OH-terminated amorphous SiO2 (4.1 OH nm⁻²), tetrakis(dimethylamido)hafnium adsorbed on a full inhibitor layer of CF3COOH (bound by CF3COOH + OH* → C2O2F3* + H2O; 3.4 per nm²), less one molecule per cell,, A = 1.45 nm², P = 10 Pa | transition-state theory on r²SCAN+rVV10 (remark: not checked against measurements; one patch of a glass that a learned potential made; the slab has a lower form; with estimated vibrations) | log10(θ) at adsorption-desorption equilibrium for the intact molecule, 250 °C, reactions ignored: -9.4